| Crystal | Symmetry | System | Method | Remark | Result |
|---|---|---|---|---|---|
| cleavage of the Si–C bond in Si(OH)<sub>3</sub>-CH(SiH<sub>3</sub>)<sub>2</sub> (model cluster for SiC or SiCO) by aqueous F⁻ | - | plus 3 explicit H2O, etchant conc. 1 M, proceeding associatively | ωB97M-V/C-PCM//B3LYP-D4 | this method missed its lab check | G(reactant complex) − G(separated reactants) at 25 °C 3.5 kJ/mol; Gibbs free energy of the first transition state (Si-F bond formation) relative to the separated reactants at 25 °C 46.3 kJ/mol; G<sub>rel</sub> of the intermediate (adduct, 25 °C, separated reactants as reference) 30.7 kJ/mol; G(TS2) − ΣG(isolated reactants) for Si–C bond breaking with H transfer at 25 °C 96.4 kJ/mol; free energy of the product complex with respect to the isolated reactants at 25 °C -50.0 kJ/mol |
| AuBiPb<sub>2</sub>S<sub>3</sub>Te<sub>2</sub> | Pmmn | r2SCAN-relaxed structure, a < c < b | r2SCAN + spin-orbit coupling + Boltzmann transport with a constant mean free path | not checked against measurements; without dispersion, so weakly bound layers or chains may lie too far apart | orbital magnetoresistance with the field perpendicular to the current (three-axis average, field × mean free path = 100 T nm) 3.2 %; orbital magnetoresistance with the field perpendicular to the current (three-axis average, field × mean free path = 1000 T nm) 120 %; longitudinal orbital MR ratio [ρ(B) − ρ(0)]/ρ(0) at Bℓ = 100 T nm, three-axis mean 0.54 %; longitudinal orbital MR ratio [ρ(B) − ρ(0)]/ρ(0) at Bℓ = 1000 T nm, three-axis mean 7.5 % |
| Mo(C2H4)Cp2Cl adsorbed on Mo(110) | - | - | r2SCAN+rVV10//rev-vdW-DF2 | the same calculation in rev-vdW-DF2 missed its lab check; some starts fell apart, so it may be short-lived | E<sub>form</sub> using solid Mo and CH<sub>4</sub>, HCl and H<sub>2</sub> gases as references 7.98 eV |
| B-doped silica glass with B/Si = 4/15 (simulated as Si<sub>30</sub>B<sub>8</sub>O<sub>72</sub>) | - | reaction Si-O + HF → Si-F + H-O of one molecule with one Si-O bond, single 1.63 Å bond picked for low TS energy, attacked Si 4-fold coordinated by O, leaving O 2-fold coordinated by Si, bond angle at that O 133° | PBE0-D3(BJ) on r2SCAN+rVV10 geometries | barely checked against measurements; the glass is a bond-switching model; probably about 0.2 eV too low, to judge by coupled cluster on molecules | saddle-point energy (isolated molecule + pristine glass taken as zero) 0.70 eV; activation energy relative to the molecule's lowest-energy state next to the bond 1.15 eV |
| 180° ferroelectric domain wall lying in the (10-10) plane of wurtzite Al<sub>0.870</sub>La<sub>0.130</sub>N | - | IDB* zigzag inversion boundary, a single random decoration of 216 lattice sites | HSE06 on r2SCAN+rVV10 geometries | not checked against measurements; the walls aren't all flat | γ<sub>DW</sub> 181 mJ/m²; mean energy barrier for one-step propagation of a planar domain wall 558 mJ/m² |
| hydroxylated MgO(111), with 13.1 bridging OH per nm² | - | band of the rock of CH3 bonded to Si (the highest in wavenumber of 3 such; 3 modes per cell) at the reacting site after the step O-H* + SiMe3(NMe2) → O-SiMe3* + HNMe2, 0.9 nm² supercell | DFT (PBEsol) | not checked against measurements; the product may have lower forms; rough, from few k-points | in-plane IR intensity per cell (x + y) 250 km/mol |
| rutile cell of 8 TiO<sub>2</sub> formula units with 2 Ti replaced with Al and 1 O atom removed | - | lowest arrangement found, (110) film strained 50% of the way to the lattice of MoO2, space group Cm, the ideal rutile cell's axes a ≤ b, single domain at 0 K and fixed strain | DFT (LDA) | the same calculation in r2SCAN+rVV10 missed its lab check; the field probably drives it into or near another form; the cell is polar, so this may be a frozen ferroelectric's response; undoped rutile TiO2 comes out much too soft | large-signal ε<sub>r</sub> (E ⊥ film plane, ±1 MV/cm) 132; induced out-of-plane polarisation at a field of 1 MV/cm, in the stiffer sense 3.69 μC/cm²; out-of-plane W<sub>st</sub> at 1 MV/cm (stiffer field polarity) 1.73 J/cm³ |
| amorphous SiO2 with 4.1 OH per nm² | - | etch step (*O)3Si(OH) + HF(g) → (*O)3SiF + H2O(g) (HF replacing OH, with a neighbouring group of the surface as the proton's relay), at a site where one Si atom starts bonded to O at 1.60, O at 1.63, O at 1.64, O at 1.64 Å, 1.45 nm² cell | rev-vdW-DF2//r2SCAN+rVV10 | r2SCAN+rVV10 missed its lab check on barriers; one patch of a glass that a learned potential made; one site of one small amorphous model; the surface is metastable, as it has a lower form | forward activation barrier starting from the adsorbed reactant 1.40 eV; E<sub>TS</sub> − E<sub>separated</sub> reactants 0.87 eV; energy barrier of the back reaction from the adsorbed products 1.29 eV |
| gas-phase DI channel e⁻ + NbCl<sub>5</sub>(OH<sub>2</sub>) → 2e⁻ + NbCl<sub>4</sub>(OH<sub>2</sub>)⁺ + Cl | - | - | B2GP-PLYP-D3(BJ)//ωB97X-D3(BJ) | not checked against measurements | thermochemical reaction threshold ΔE(0 K) 10.31 eV |
| SiO* ⟶ O* + Si* dissociation on the Si-terminated (110) facet of Mo<sub>5</sub>Si<sub>3</sub> | - | - | RPBE//rev-vdW-DF2 | not checked against measurements | reaction energy at infinite separation of the adsorbed species -0.26 eV |
| an isolated pair of neutral Be and Pb atoms | - | lowest electronic state found, spin-unrestricted | scalar-relativistic r2SCAN | - | spin-squared expectation value ⟨S²⟩ at 0.45 Å 0.00; spin-squared expectation value ⟨S²⟩ at 0.5 Å 0.00; spin-squared expectation value ⟨S²⟩ at 0.6 Å 2.01; spin-squared expectation value ⟨S²⟩ at 0.7 Å 2.01; spin-squared expectation value ⟨S²⟩ at 0.8 Å 2.01; spin-squared expectation value ⟨S²⟩ at 0.9 Å 2.01 |
| PdCd | P4/mmm | r2SCAN structure | LAK + Boltzmann transport with a constant relaxation time | the same calculation in r2SCAN missed its lab check on Hall coefficients for a constant mean free path; the mean Hall coefficient's sign depends on the scattering that is assumed | ordinary low-field Hall coefficient R<sub>H</sub> for B ∥ a at 295 K (negative for electrons) -0.506 ×10⁻¹⁰ m³/C; R<sub>H</sub> (ordinary, B → 0, B ∥ c, T = 295 K, negative if electron-like) 0.783 ×10⁻¹⁰ m³/C; direction-averaged ordinary low-field Hall coefficient R<sub>H</sub> at 295 K (negative for electrons) -0.076 ×10⁻¹⁰ m³/C |
| gaseous Hf(OSi(OH)(OSiH3)2)(CH3O)2Cp | - | - | ωB97X-D3(BJ) | - | dipole moment 2.31 D |
| amorphous In-Ga-Zn oxide (In:Ga:Zn = 1:1:4) | - | Zn atom (with a share of the trapped electrons; neighbours O at 1.97, 2.09 and 2.11 Å; nearest metal Zn at 2.42 Å; 1.53 Å from the defect) at an O vacancy holding one H (charge -1; as H on metal; the missing O was bonded to 4 Zn; nearest metals Zn at 1.5 Å, Zn at 1.7 Å, In at 2.1 Å, Zn at 2.7 Å and Zn at 3.3 Å) | DFT (r2SCAN) | such values missed their lab check; a learned potential made the glass; it may ionize in a larger cell; metals trap two of the electrons, and in HSE06 such forms are almost never as stable as charge +1 | C_Q(⁶⁷Zn) 13.2 MHz; quadrupole asymmetry parameter η 0.65 |
| loss of one H atom from adsorbed C<sub>2</sub>H<sub>5</sub> to the Ir(111) surface, leaving C<sub>2</sub>H<sub>4</sub>* and H* | - | - | optB88-vdW//rev-vdW-DF2 | the same calculation in rev-vdW-DF2 missed its lab check | intrinsic activation energy of the surface step, from the adsorbed reactant 0.52 eV |
| reaction cyclo[C(C(C)(CH2))CCC(CH2)CHCH]* → cyclo[C(CC)CCC(CH2)CHCH]* + CH2* on Ru(10-15) | - | - | harmonic transition-state theory on r2SCAN+rVV10//rev-vdW-DF2 | the same calculation in rev-vdW-DF2 missed its lab check on barriers | log10 k<sub>f</sub>(200 °C) in s⁻¹ -1.9; log10 k<sub>f</sub>(300 °C) in s⁻¹ 0.8; log10 k<sub>f</sub>(400 °C) in s⁻¹ 2.6; lg(k<sub>rev</sub>/s⁻¹) at 300 °C, site-normalised, unit coverages 1.6 |
| one extra Pb atom in 7% F fluorosilicate glass (SiOF) | - | total charge +1, E<sub>F</sub> halfway between the band edges, sample mean over cells with the metal at each cell's lowest-energy site | HSE06 on r2SCAN geometries | not checked against measurements; the glass is a bond-switching model | solution energy relative to an isolated Pb atom -1.26 eV |
| H2O impurity (one molecule, intact or as two OH) in underdense amorphous InGaZnO<sub>4</sub> (5.53 g/cm³) | - | Fermi level at the conduction band minimum, against water vapour | HSE06 (relaxed in HSE06) | a learned potential made the glass; not checked against measurements, and a related check on crystals missed; without dispersion | standard deviation over sites beside voids of the formation energy (charge 0, as two hydroxyls) 0.28 eV; standard deviation over sites beside voids of the formation energy (charge 0, as a whole molecule) 0.19 eV |
| monoclinic HfO2 | P21/c | vacancy of Hf, net spin 1 μB at charge -3 and 0 μB at charge -4 | hybrid DFT (HSE06) | one charge is never the lowest (negative U); such values missed their lab check | emission FWHM at 0 K for electron capture in charge state -3 0.60 eV |
| Ti-site co-substituted CaTiO<sub>3</sub> perovskite (1 Al + 1 Nb, 8-f.u. cell) | - | lowest in energy of the arrangements tried, relaxed to σ<sub>ij</sub> = 0, P-1 space group | DFT (PBEsol) | not checked against measurements | lowest zone-centre optical mode frequency (40-atom cell, LO–TO splitting neglected) 51 1/cm; max. optical phonon freq. at Γ (40-atom cell, no NAC) 822 1/cm |
| TiN(001)/a-HfO<sub>2</sub>/a-SiO<sub>2</sub>/TiN(001) with 1.7 nm⁻² of excess O | - | O atom (bonded to 3 Hf at 2.06 to 2.15 Å; 3.6 Å from the defect's centre; 4.5 Å into the amorphous HfO2 from the electrode's outer plane) at Ti on Hf's site (2.1 Å into the amorphous HfO2 from the electrode's outer plane) in a stack | LAK ΔSCF on r2SCAN geometries | atoms' shifts narrowly missed their lab check; one small model of the interface; includes a wider rearrangement of the stack | ΔE<sub>B</sub>(O 1s) relative to the same atom in the defect-free system 0.39 eV |
| 4H-CSi | P6<sub>3</sub>mc | defect pair of a B dopant on a C site and O at an interstitial site (B<sub>C</sub>–O<sub>i</sub>), 4H polytype, charge +1, Cs symmetry, local vibrational mode: the highest of 4, mainly a stretch of O-B | DFT (r2SCAN) | - | isotopic shift in harmonic frequency when the defect's ¹⁶O is replaced by ¹⁸O -24.3 1/cm; change in harmonic wavenumber when the defect's boron-11 atom is replaced by boron-10 36.6 1/cm |
| gas-phase dissociation TiCl2(NMe2)2⁺ → TiCl(NMe2)2 + Cl⁺ | - | - | ωB97M-V//ωB97X-D3(BJ) | not checked against measurements | dissociation energy D_0 9.45 eV |
| polar orthorhombic (Pca21) HfO2 with Sn on 3.12% of the cation sites | - | stress-free, one quasi-random Hf31SnO64 cell | DFT (PBEsol) | not checked against measurements | bulk modulus (Voigt–Reuss–Hill average) 216 GPa; G<sub>VRH</sub> 112 GPa |